Simulation summary

Li2HgSiSe4 (Aem2) | hybrid DFT (HSE06) | relative energy E_rel (reference: I-42m ordering) 4.695 meV/atom
ordered HgS0.25Se0.25Te0.5 (P1) | SOGGA11 (remark: doubtful: it includes the strain energy of another functional's geometry) | relative energy E_rel (reference: I-42m ordering) -2.569 meV/atom
LiHg2TlTe4 (C2) | DFT (PBEsol) | relative energy E_rel (reference: I-42m ordering) 0.654 meV/atom